Relaxed structures from a DFT study of the aqueous cleavage of the Ge-O bond of GeH(SiH3)2-OH (a cluster model of SiGe) by HF; 3 further explicit waters

They can include metastable forms and fragments. Learned potentials proposed many of the starting structures.

The reactants' complex (1 F, 1 Ge, 15 H, 4 O and 2 Si atoms, singlet), relaxed in B3LYP-D4 in a continuum of water:
23
pbc="F F F"
Si -0.26 -2.114 0.459
Ge -1.125 -0.791 -1.348
Si 0.086 -0.926 -3.414
O -1 0.998 -0.828
F -2.191 1.706 1.098
O -0.612 0.877 3.149
O 1.571 1.605 -0.502
O 1.921 0.957 2.11
H -0.393 -3.552 0.11
H 1.173 -1.789 0.665
H -1.015 -1.836 1.707
H -2.646 -0.951 -1.526
H -0.504 -0.001 -4.414
H 0.028 -2.319 -3.926
H 1.502 -0.55 -3.168
H -1.666 1.385 0.232
H -1.226 1.163 2.436
H 1.015 0.932 2.511
H -0.859 -0.041 3.335
H 2.086 0.975 -1.028
H -0.041 1.268 -0.713
H 1.754 1.366 0.445
H 2.4 1.637 2.608

The products' complex (1 F, 1 Ge, 15 H, 4 O and 2 Si atoms, singlet), relaxed in B3LYP-D4 in a continuum of water:
23
pbc="F F F"
Si 1.698 -1.141 -2.145
Ge -0.563 -0.871 -1.4
Si -1.505 -2.522 0.059
O 0.769 -0.301 0.827
F -1.52 -1.151 -2.967
O 1.629 2.234 0.145
O -0.787 3.146 1.1
O -1.114 0.769 2.426
H 1.708 -1.722 -3.513
H 2.391 0.171 -2.17
H 2.419 -2.056 -1.224
H -0.992 0.578 -1.11
H -2.238 -1.865 1.171
H -0.421 -3.366 0.622
H -2.447 -3.386 -0.699
H 1.32 -0.958 1.28
H 1.721 2.262 -0.82
H 1.44 1.289 0.352
H 0.099 2.924 0.721
H -1.098 1.661 1.995
H -0.635 3.913 1.673
H 0.098 0.011 1.493
H -1.969 0.381 2.184

An intermediate (1 F, 1 Ge, 15 H, 4 O and 2 Si atoms, singlet), relaxed in B3LYP-D4 in a continuum of water:
23
pbc="F F F"
Si -2.528 -1.795 1.45
Ge -0.986 -0.587 0.079
Si -0.849 1.794 0.283
O 0.366 -0.567 2.191
F -1.833 -0.688 -1.617
O 0.153 0.333 -3.191
O 2.409 0.653 -1.61
O 2.73 0.115 1.073
H -3.79 -2.044 0.707
H -2.828 -0.996 2.665
H -1.936 -3.095 1.855
H 0.283 -1.343 -0.338
H -1.448 2.198 1.581
H 0.562 2.248 0.241
H -1.606 2.437 -0.821
H 2.585 0.264 0.106
H -0.63 -0.037 -2.729
H 3.374 -0.608 1.123
H -0.14 1.195 -3.525
H 3.113 0.256 -2.145
H 1.583 0.516 -2.134
H 1.266 -0.308 1.858
H 0.151 0.061 2.897
